{"formula": "AlInTi2C", "sg": "P4/mmm, no. 123", "xc": "vdW-DF-cx", "remark": "doubtful: it includes the strain energy of another functional's geometry", "ΔHf [eV per atom]": -0.37}
{"formula": "ScCaPO", "sg": "Pmma, no. 51", "xc": "MACE-MPA-0+D3(BJ) (machine-learned potential)", "ΔHf [eV per atom]": -2.25}